Calculated properties

trigonal ScGa₃Al₂N₆ (scandium gallium aluminum nitride) [P3m1, #156], pressurized to 4 GPa
functional: DFT-PBE
computed energy gap: 2.6 eV